Formula  Space group  Case  Functional  Root-mean-square displacement of Sn along one axis at 298 K by r2SCAN [Å]
SnNb2O6  C2/c  element: Sn  r²SCAN, harmonic  0.098